Computed values

We ran TASK on N_O with added H near the a-HfO2/a-InGaZn4O7 interface (2.7 Å from interface 1 on the amorphous InGaZn4O7 side) (remark: one site in one model; a metastable level in HSE06; the glass itself may hold the carrier; the passivant doesn't stay bonded at the defect; the same calculation in HSE06 missed its lab check) and found that its transition level above valence band of amorphous InGaZn4O7 (+1/0) is 0.09 eV.

When oxygen vacancy near the a-Al2O3/a-InGaZn4O7 interface (a-InGaZn4O7 side, 3.7 Å from interface 1, local coordination 1 In + 3 Zn) is calculated with DFT (r2SCAN) (remark: one site in one model; the glass itself may hold the carrier; not converged with the cell's size; a lower structure may be missing; the same calculation in HSE06 missed its lab check), the transition level above valence band of amorphous InGaZn4O7 (+2/0) is 1.11 eV.